Simulation summary

[r2SCAN] InAs, tin atom occupying an indium lattice site, in the q = +1 charge state: Sn–As interatomic distance (4 closest As neighbours) = 2.64 Å